Within r2SCAN+rVV10, P63/mmc Re(0001) on Fd-3m Lu2Sn2O7(110) (remark: this method failed a lab check: work of separation) is found to have a work of separation per unit area of 1.44 J/m^2.
CuAl2(110) [I4/mcm]/Ga2O3(0001) [R-3c] was studied in r2SCAN+rVV10 with HSE06 band edges (remark: this method failed a lab check: a barrier's change between two metals on one substrate), where its n-type barrier height equals -0.03 eV and its p-type barrier height equals 4.67 eV.